DFT results

* CoMnNb (space group Imma): DFT-r2SCAN absorptive part of the interband relative permittivity at 3 eV 23, absorptive part of the interband relative permittivity at 5 eV 10
* elpasolite Cl6Cs2NaPu: r2SCAN+U volume per atom 32.4 Å3/atom
* Bi3ScSr3 (space group C2/m): r2SCAN+rVV10 nearest-neighbour Sc–Bi distance 2.82 Å, nearest-neighbour Sr–Bi distance 3.15 Å
* SiZr8 (space group I4/mmm): DFT-r2SCAN hyperbolic window width 0.00 eV, mean ε2 over 800–2500 nm (interband only, no Drude term) 59
* Cu2Ga2LaSc (space group P-3m1): DFT-r2SCAN stiffness coefficient c11 188 GPa, stiffness coefficient c12 57.8 GPa, stiffness coefficient c13 40.3 GPa, stiffness coefficient c33 149 GPa, stiffness coefficient c44 39.4 GPa, stiffness coefficient c14 6.9 GPa
* F12Fr2LiRh3 (space group R-3m): r2SCAN shifted to the HSE06 gap n⊥c (λ = 589 nm) 1.81, c-axis refractive index at 589 nm 1.72
* In6IrSb2 (space group P-62m): r2SCAN+rVV10 stiffness coefficient c11 78.5 GPa, stiffness coefficient c12 76.7 GPa, stiffness coefficient c13 47.1 GPa, stiffness coefficient c33 94.2 GPa, stiffness coefficient c44 21.8 GPa
* SrGeIrO6 (space group P-31c): DFT-r2SCAN oxygen 2p occupation number per atom 4.9, centroid of the occupied O 2p PDOS (E_VBM = 0) -3.08 eV
* Co2GeNi8 (space group C2/m): DFT-r2SCAN germanium 4p occupation number per atom 3.2, occupied Ge 4p band centre relative to EF -5.01 eV
* GaNiPdPt (space group F-43m): DFT-r2SCAN reflectance (λ = 450 nm) 53 %, reflectance (λ = 550 nm) 45 %, reflectance (λ = 633 nm) 47 %, reflectance (λ = 650 nm) 49 %
* Ba2LaO6Pd (space group Fm-3m): DFT-r2SCAN absorption cross section per unit volume of a small sphere in water from 400 to 700 nm 1.4 μm²/μm³, absorption cross section per unit volume of a small sphere in water from 700 to 1350 nm 3.2 μm²/μm³
* Hf2AgZn16 (space group R3m): DFT-r2SCAN absorption cross section per unit volume of a small sphere in water from 400 to 700 nm 9.7 μm²/μm³, absorption cross section per unit volume of a small sphere in water from 700 to 1350 nm 4.9 μm²/μm³
* ordered Rb0.5Li0.5AcO2 (space group Cmcm): r2SCAN shifted to the HSE06 gap direct-transition absorption onset at α = 1 × 10⁴ cm⁻¹ 4.92 eV, calculated onset–gap separation (E_onset − E_gap) 0.59 eV, direct-transition absorption onset at α = 10 × 10⁴ cm⁻¹ 5.71 eV, absorption coefficient at 589 nm from direct transitions 0.00 per μm, theoretical maximum power conversion efficiency of a 0.5 μm thick solar cell from direct absorption 0.0 %
* Cr3Mg3O8 (space group R-3m): r2SCAN+U ΔEf -2.62 eV per atom
* LiSnY (space group Pnma): DFT-r2SCAN density of states at the Fermi level with spin-orbit coupling 0.17 per eV per atom
* bismuth oxide (space group Fdd2): DFT-r2SCAN bismuth 6s occupation number per atom 1.8, centroid of the occupied Bi 6s PDOS (E_VBM = 0) -8.87 eV, bismuth 6p occupation number per atom 1.4, centroid of the occupied Bi 6p PDOS (E_VBM = 0) -3.94 eV, oxygen 2p occupation number per atom 5.0, centroid of the occupied O 2p PDOS (E_VBM = 0) -2.88 eV
* Cs8In2O7 (space group P21/c): r2SCAN+rVV10 cesium 5p occupation number per atom 5.9, centroid of the occupied Cs 5p PDOS (E_VBM = 0) -7.93 eV, indium 5s occupation number per atom 0.7, centroid of the occupied In 5s PDOS (E_VBM = 0) -5.12 eV, indium 5p occupation number per atom 0.9, centroid of the occupied In 5p PDOS (E_VBM = 0) -1.95 eV
* ordered LaIn0.2Al0.8 (space group P4/mmm): DFT-r2SCAN stiffness coefficient c11 68.8 GPa, stiffness coefficient c12 40.7 GPa, stiffness coefficient c13 43.5 GPa, stiffness coefficient c33 67.4 GPa, stiffness coefficient c44 48.9 GPa, stiffness coefficient c66 50.1 GPa
* manganese aluminum germanide (space group Cm): DFT-r2SCAN net magnetization 0.00 μB per atom; vs expt.: MnAlGe (Cu2Sb type, P4/nmm): saturation moment per atom 0.567 μB
* GdPdP (space group P63/mmc): DFT-r2SCAN Gd 5d PDOS at EF (states/eV/Gd atom) 0.50, Gd 4f PDOS at EF (states/eV/Gd atom) 0.020, Pd 4d PDOS at EF (states/eV/Pd atom) 0.094, P 3p PDOS at EF (states/eV/P atom) 0.10
* C10H18CuN4O14P4 (space group P-1): r2SCAN+rVV10 mean Bader atomic volume of nitrogen 12.3 Å^3, mean Bader atomic volume of hydrogen 3.7 Å^3, mean Bader atomic volume of copper 11.8 Å^3, mean Bader atomic volume of carbon 9.0 Å^3, mean Bader atomic volume of phosphorus 3.5 Å^3, mean Bader atomic volume of oxygen 16.9 Å^3
* Nb2P5 (space group Pnma): DFT-r2SCAN Drude plasma energy ħΩ_p 2.50 eV, RMS Fermi velocity 2.91 ×10⁵ m/s, ρ0λ product 24.9 ×10⁻¹⁶ Ω m², plasma frequency along the direction where it is lowest 2.38 eV, largest intraband plasma frequency 2.56 eV, best-axis ρλ 22.6 ×10⁻¹⁶ Ω m²
* Cu2I3Rb (space group Cmcm): r2SCAN+rVV10 mean Bader atomic volume of rubidium 29.6 Å^3, mean Bader atomic volume of copper 15.0 Å^3, mean Bader atomic volume of iodine 45.1 Å^3
* YFe2Al (space group Pmma): DFT-r2SCAN lightness in the CIE L*a*b* color space 78, CIE a* 0.00, CIELAB b* (+ yellow, − blue) 0.00, CIE 1976 a,b chroma 0.00